First-principles data

Crystal & System & Method & Remark & Result \\
\hline
anosovite-type Ta$_3$N$_5$ & silver interstitial defect (Ag$_{\mathrm{i}}$), dopant-favourable growth limit, μ_Ag − μ_Ag(elemental) = 0 eV & r2SCAN with HSE06 band edges & a lower state may be missing; not checked against measurements & formation energy in the +3 charge state with the Fermi level at the valence band maximum -0.49 eV; formation energy in the +2 charge state with the Fermi level at the valence band maximum -0.16 eV; formation energy in the +1 charge state with the Fermi level at the valence band maximum -0.16 eV; midgap formation energy 0.98 eV \\
clean Al(111) surface after addition of 7.3 Cl/nm² & recoil ejection of AlCl from the surface, kick along the outward normal to the group fragment of 1 Al and 1 Cl as a whole with ligands that it shared with its neighbours, which has 8 Al-Al and 1 Cl-Al bonds to the surface and whose Al lies 5.72 Å below the highest atom, 0.83 nm² cell at 0 K, one trajectory after a recoil of 3.503 eV & r2SCAN molecular dynamics & - & greatest force pulling the fragment of 1 Al and 1 Cl back 1.27 eV/Å; rise of the fragment of 1 Al and 1 Cl at the greatest force 0.52 Å; angle of its flight from the normal (as the fragment of 1 Al and 1 Cl comes clear) 36 degrees; kinetic energy of its lateral motion (as the fragment of 1 Al and 1 Cl comes clear) 0.09 eV; kinetic energy of its rotation and vibration (as the fragment of 1 Al and 1 Cl comes clear) 0.18 eV; kinetic energy of the slab (as the fragment of 1 Al and 1 Cl comes clear) 0.35 eV \\